DFT results

## addition channel of the gas-phase CrO2Cl2 + NH3 reaction leading to Cr(NH2O)(OH)Cl2
PBE0-D3(BJ)//ωB97X-D3(BJ) results
remark: not checked against measurements; part of the path wasn't followed, so the barrier may be higher
relative enthalpy of the triplet transition state for step 1 of 2 at 298 K (separated reactants = 0): 81.8 kJ/mol

## gas-phase ligand exchange Ir(hfac)(CO)2 + BH3 → IrH(CO)2 + BH2OC(CF3)(CHC(CF3)(O)), hfac: hexafluoroacetylacetonate
ωB97M-V//ωB97X-D3(BJ) results
remark: not checked against measurements
relative enthalpy ΔH of the singlet TS in step 2 of 2 at 298 K (separated reactants as zero): -33.6 kJ/mol